Calculated properties

With RPBE, we obtain for rock-salt rubidium fluoride (Fm-3m, #225) a ΔH_f of -2.57 eV/atom. Measurements on it find a formation enthalpy of -553.1 kJ/mol (298 K).

Calculations on KOs2O6 (Fd-3m) with r2SCAN, corrected for spin-orbit coupling yield a ΔH_f of -1.32 eV/atom.

With r2SCAN0, we obtain for Ba2CuTeO6 (C2/m, #12) a ΔH_f of -2.06 eV/atom.

With vdW-DF-cx, we obtain for delta-erbium(III) sulfide (P21/m, #11) a ΔH_f of -2.18 eV/atom.